DFT results

Compound & System & Theory & Shortest Ni-H distance [Å] & H-Ni-H angle [degrees] \\
\hline
gaseous NiH2⁺ & doublet, rearranged, cation of: nickel dihydride & ωB97X-D3(BJ) & 1.798 & 25 \\